DFT results

[PET-OMAD-S (machine-learned potential)] HgSbTeI in Cm, Ga_Hg, 1 in every 6 substituted: substitution energy = 0.14 eV
[HSE06] CdIn4Sb4S in R3m, (11-20) surface, 9.1 Å film: computed band gap = 1.47 eV
[PBEsol] Ta3AlB8 in P6/mmm, neutral O_i, relative to the pure elements, supercell of 48 atoms (remark: doubtful): formation energy = -0.65 eV
[PBEsol] NbW3Mo in Fmm2: lowest optical phonon at the zone centre (negative if imaginary) = 73.86 cm⁻¹
[HSE06] CdZn2O3 in I-4m2, Fe_Zn, 1 in every 10 substituted (remark: doubtful: the moment doesn't fit the electron count, so bands are partly filled on this k-mesh): computed widest gap near the Fermi level = 1.429 eV, computed gap between filled and empty levels = 0.000 eV, net spin moment of the cell = 4.5 μB, largest spin moment on one atom = 3.947 μB
[PBEsol] Mg3Cd2ZnTe6 in P-4m2, neutral Zn_Mg (site 2 of 2), cell size N_atoms = 48: computed widest gap near the Fermi level = 1.359 eV, computed gap between filled and empty levels = 1.359 eV
[r2SCAN] YRhGa in Pnma, (010) surface, 8.5 Å film: mean distance to the nearest neighbour = 2.621 Å, distance between the film's outermost nuclei = 6.522 Å, shortest distance between two atoms = 2.497 Å
[HSE06] Ba2MgS2I2 in I4/mmm: volume = 31.9 Å³ per atom